DFT results

| crystal | space group | theory | remark | result |
|---|---|---|---|---|
| monoclinic C2H6Zn | P21/c, no. 14 | HSE06+D3 | - | calculated band gap 5.60 eV |
| orthorhombic HfNAt | Pmmn, no. 59 | B3PW91 | - | calculated band gap 2.27 eV |
| hexagonal Zr6IrBiSb | P-62c, no. 190 | PBEsol | - | calculated band gap 0.00 eV |
| rhombohedral BaReF6 | R-3, no. 148 | vdW-DF | doubtful: it includes the strain energy of another functional's geometry | formation energy -2.99 eV/atom |